DFT results

Task: estimate the PBEsol result for a (11-20) film of NiSnBi (around 8 Å in thickness, indices relative to the ordered structure's axes).
Answer: E_vac − EF 4.38 eV